Calculated properties

optPBE-vdW predicts that Pt2AuTe3 [P-3m1] has a density of states within about 0.4 eV of the Fermi level of 0.402 states/eV per atom.
r2SCAN gives Ag substituting for Cu in RuIrCuAl [P4mm] (1 in 8) a density of states within about 0.4 eV of the Fermi level of 0.689 states/eV per atom.
r2SCAN predicts that TlLa5Se4 [I4/m, #87] has a density of states within about 0.4 eV of the Fermi level of 0.463 states/eV per atom.
r2SCAN gives Mo9W10Hf2C21 [P3, #143] (intermediate pair) a density of states within about 0.4 eV of the Fermi level of 0.298 states/eV per atom.
r²SCAN+rVV10 gives a Co substitutional on Cu (Co(Cu)) in HfCuP2 [P4/nmm, #129] (1/8 substitution) a density of states within about 0.4 eV of the Fermi level of 0.276 states/eV per atom.
TM predicts that ordered InP0.5As0.5 [P3m1, #156] has a density of states within about 0.4 eV of the Fermi level of 0.367 states/eV per atom.
r2SCAN gives the neutral Cu vacancy (V(Cu)) in NbCu6O8 [Fm-3m, #225] (periodic cell with 30 atoms) a density of states within about 0.4 eV of the Fermi level of 0.403 states/eV per atom.
AM05 predicts that the neutral Ca vacancy (V(Ca)) in ordered Sr0.5Ca0.5CuP [P-3m1, #164] (periodic cell with 24 atoms) has a density of states within about 0.4 eV of the Fermi level of 0.226 states/eV per atom.
HSE06 gives a neutral O vacancy (site 1 of 4) in Ag3As2O8 [P-1] (26-atom cell) a density of states within about 0.4 eV of the Fermi level of 0.209 states/eV per atom.
HSE06 gives a Cu substitutional on Pd (Cu(Pd)) in PdPt3CaB [P6/mmm, #191] (1/6 substitution) a density of states within about 0.4 eV of the Fermi level of 0.316 states/eV per atom.
r²SCAN+SOC gives the neutral Si vacancy (V(Si)) in CuBaSi [P4/nmm, #129] (periodic cell with 24 atoms) a density of states within about 0.4 eV of the Fermi level of 0.523 states/eV per atom.
PBEsol predicts that neutral antisite Ru on the Ga sublattice (Ru(Ga)) (11-fold site) in Ga5RuU [P4/mmm, #123] (periodic cell with 28 atoms) has a density of states within about 0.4 eV of the Fermi level of 0.916 states/eV per atom, a net spin moment of the cell of 0.002 μB and a largest spin moment on one atom of 1.621 μB.
r2SCAN gives a neutral Mn interstitial in MnAu5Cu [P4/mmm] (28-atom cell) a density of states within about 0.4 eV of the Fermi level of 0.292 states/eV per atom, a spin polarisation near the Fermi level of -19.17 %, a net spin moment of the cell of 22.61 μB and a largest spin moment on one atom of 4.480 μB.
PBEsol predicts that neutral antisite Ti on the Ni sublattice (Ti(Ni)) (site 4 of 4) in Ni9TiSb2 [P4/mmm, #123] (periodic cell with 48 atoms) has a density of states within about 0.4 eV of the Fermi level of 0.695 states/eV per atom.
PBEsol predicts that a neutral O interstitial in V6Ge2P [P31m] (27-atom cell) has a density of states within about 0.4 eV of the Fermi level of 0.764 states/eV per atom.
r²SCAN-L gives a Sb substitutional on Ge (Sb(Ge)) (site 2 of 4) in Nb3Sc2Ge3 [Amm2, #38] (1/12 substitution) a density of states within about 0.4 eV of the Fermi level of 0.541 states/eV per atom.
mTASK gives a Cu substitutional on Ni (Cu(Ni)) in NiRhP [P4/nmm, #129] (1/8 substitution) (remark: doubtful) a density of states within about 0.4 eV of the Fermi level of 0.206 states/eV per atom.
PBEsol gives a Co substitutional on Fe (Co(Fe)) in Pd5FeSb [P4/mmm, #123] (1/4 substitution) a density of states within about 0.4 eV of the Fermi level of 0.609 states/eV per atom, a spin polarisation near the Fermi level of 11.10 %, a net spin moment of the cell of 1.234 μB and a largest spin moment on one atom of 3.424 μB.
r2SCAN gives Ga3Tl6ZrHf2 [Fmmm, #69] a density of states within about 0.4 eV of the Fermi level of 0.350 states/eV per atom, a highest zone-centre vibration of the computed cell of 170.2 cm⁻¹ and an energy of mixing from ZrTl2Ga and HfTl2Ga in the I4/mmm structure of -0.556 meV/atom.
HISS predicts that Bi2Au3Cd5Pd8 [Cm, #8] has a density of states within about 0.4 eV of the Fermi level of 0.281 states/eV per atom.
PBEsol predicts that GaZn3La4 [R-3m, #166] has a density of states within about 0.4 eV of the Fermi level of 0.909 states/eV per atom, a shear modulus (Hill average) of 27.30 GPa, a Young's modulus (Hill average) of 70.06 GPa, an elastic constant C11 of 98.60 GPa, an elastic constant C12 of 35.38 GPa and an elastic constant C13 of 27.72 GPa.
PBEsol predicts that neutral antisite Al on the Ta sublattice (Al(Ta)) in Al4TaHf [F-43m, #216] (periodic cell with 24 atoms) has a density of states within about 0.4 eV of the Fermi level of 0.461 states/eV per atom.
LDA predicts that Al2Cu3Ni3 [R3m, #160] has a density of states within about 0.4 eV of the Fermi level of 0.536 states/eV per atom.
r2SCAN predicts that a neutral Sn vacancy (4-fold site) in Au2Sn3 [P63/mmc] (40-atom cell) has a density of states within about 0.4 eV of the Fermi level of 0.392 states/eV per atom.
PBEsol predicts that neutral interstitial Ar (Ar(i)) in AgAuCa6 [I4/mmm, #139] (periodic cell with 32 atoms) (remark: doubtful: it relaxed to a cell whose proportions differ from the given one's by over 8%) has a density of states within about 0.4 eV of the Fermi level of 0.880 states/eV per atom.
r²SCAN-L gives an In substitutional on Nb (In(Nb)) in Nb3Te [Pm-3n, #223] (1/24 substitution) a density of states within about 0.4 eV of the Fermi level of 0.610 states/eV per atom.
r2SCAN predicts that a Ga substitutional on Si (Ga(Si)) in Ti3C2Si MAX phase (1/8 substitution) has a density of states within about 0.4 eV of the Fermi level of 0.292 states/eV per atom.
HSE06 predicts that a Ni substitutional on Pd (Ni(Pd)) (site 2 of 2) in PdCa2 [P31m, #157] (1/9 substitution) has a density of states within about 0.4 eV of the Fermi level of 0.431 states/eV per atom.
HSE12 gives a neutral Si-on-Pd antisite (next to 4 Ge, 4 Ni, 4 Pd and 1 Si) in Pd2Ni2GeSi [P4mm] (24-atom cell) a density of states within about 0.4 eV of the Fermi level of 0.223 states/eV per atom.
LDA predicts that a neutral S interstitial in MgScS2 [R-3m] (28-atom cell) has a density of states within about 0.4 eV of the Fermi level of 0.369 states/eV per atom.
r²SCAN+rVV10 predicts that Rh4CuNiAl6 [C2/m] (remark: doubtful: the cells may differ in a second way, such as a distortion that only some of them made, so their differences needn't come from the stated change) has a density of states within about 0.4 eV of the Fermi level of 0.369 states/eV per atom.
r2SCAN predicts that the neutral N vacancy (V(N)) (site 3 of 8) in Sn3Al2Zn3N8 [Pm, #6] (periodic cell with 32 atoms) has a density of states within about 0.4 eV of the Fermi level of 0.117 states/eV per atom.